When tantalum(IV) carbide [No. 187] (in the MoC lattice) is calculated with r²SCAN, the lowest optical phonon at the zone centre (negative if imaginary) is 586.7 cm⁻¹.
When CuPt-ordered AlGaAs2 [R3m] is calculated with GFN1-xTB (tight binding), the elastic Debye temperature is 297.8 K.